r2SCAN+rVV10 gives the etch step (*N)2SiF2 + Cl(g) → (*N)SiClF2 + *N• (Cl• breaking the Si-N back bond, from the Si side; once the site has reacted with 1 HF; the site also has a dative bond to *NH2) on β-Si3N4(0001) with F and NH coverages of 6.0 and 6.0 nm⁻², respectively (surface unit cell of 1.50 nm²) (remark: the saddle covers only a later part of the step; the saddle may be that of another motion) a silicon-chlorine distance in the transition-state geometry, for the bond that forms of 2.08 angstrom, a silicon-nitrogen distance in the transition-state geometry, for the bond that breaks of 2.84 angstrom and an ω_imag at the TS, lower bound on its absolute value of 31 cm⁻¹.